Calculated properties

According to r2SCAN meta-GGA, a neutral niobium vacancy (14-fold site) in Nb4Ru5Zn (No. 123) (40-site supercell, all Δμ = 0 relative to the elemental phases) (remark: doubtful) has a formation energy E_f of 2.16 eV.

According to r2SCAN meta-GGA, a neutral zinc vacancy (site 3 of 4) in Mg3RhZn8 (No. 8) (36-site supercell, all Δμ = 0 relative to the elemental phases) (remark: doubtful: a label or description may not fit the structure that was computed) has a formation energy E_f of 0.40 eV.

At the r2SCAN meta-GGA level, BaSrCu2O3 (P-1) shows a mixing enthalpy with respect to C2/m Ba2Cu2O3 and C2/m Sr2Cu2O3 of 10.97 meV atom⁻¹.

At the evGW0@PBEsol level, GeC (No. 194) shows a theoretical largest spacing between adjacent energy levels near the Fermi level of 0.356 eV and a theoretical highest occupied to lowest unoccupied eigenvalue gap of 0.356 eV.

According to HISS, a film, in (10-10) orientation, of Ti4Ir3 (film thickness ~13 Å) has a theoretical energy gap of 0.00 eV.

At the MACE-MPA-0 (machine-learned potential) level, a Ni2AlP(0 1 0) slab (No. 14) (5.4 Å thick film) shows a γ_surf of 1.43 J m⁻².

According to PET-OMAD-S (machine-learned potential), Cu2HgGeSSe3 (No. 8) has a cell volume per atom of 21.8 Å³/atom.

According to PET-OMAD-S (machine-learned potential), Mg3Zn2CdS3Se3 (Cm) has a cell volume per atom of 23.4 Å³/atom.

At the EAM (force field) level, a W2Mo2Co(0 1 0) slab (No. 8) (7.8 Å thick film) shows a γ_surf of 2.66 J m⁻².

At the MACE-MPA-0+D3(BJ) (machine-learned potential) level, KAg3ZrS4 (No. 215) shows a shear modulus (VRH average) of 4.84 GPa, a Hill Young's modulus EH of 13.93 GPa, an elastic modulus C11 of 58.46 GPa, an elastic modulus C12 of 27.41 GPa, an elastic modulus C44 of 1.61 GPa and a maximum phonon frequency at Γ (simulation cell) of 377.6 cm-1.

According to HSE06 hybrid DFT, a NiZn13(1 1 0) slab (No. 12) (12.0 Å thick film) has a D(E) averaged from about 0.2 eV below to about 0.2 eV above EF of 0.213 states/eV per atom.

According to DFT-LDA, Y3ScAl4 (No. 229) has a D(E) averaged from about 0.4 eV below to about 0.4 eV above EF of 0.499 states/eV per atom.